Calculated properties

Calculations on V_O with added H near the a-ZrO2/a-SiO2 interface (a-ZrO2 side of interface 1, d = 1.2 Å) with DFT-r2SCAN (remark: one site in one model; not checked against measurements) yield an E_b (positive if bound) vs. interstitial H 4.6 Å into amorphous ZrO2, E_F at the conduction band minimum of amorphous ZrO2 of -0.34 eV.